With r2SCAN+U, we obtain for nickel orthosilicate (Ni2SiO4) (Pnma) (at 300 K) a cubic-to-harmonic force ratio in percent at classical thermal displacements of 14, a percent 4-phonon contribution to τ⁻¹ of heat-carrying phonons of 3 and a percent of lattice heat conduction due to interband phonon tunneling of 3.

With r2SCAN+U, we obtain for Ho2NiB4O10 (P2_1/c) (at 600 K) a cubic-to-harmonic force ratio in percent at classical thermal displacements of 15, a percent 4-phonon contribution to τ⁻¹ of heat-carrying phonons of 7 and a percent of lattice heat conduction due to interband phonon tunneling of 17.